Task: estimate the PBEsol+DMFT result for AlMo [C2/m].
Answer: maximum PM-phase persistent d-shell moment 0.145 μB, highest instantaneous on-site magnetic moment of the d electrons 1.753 μB and quasi-particle mass in units of the bare band mass 1.125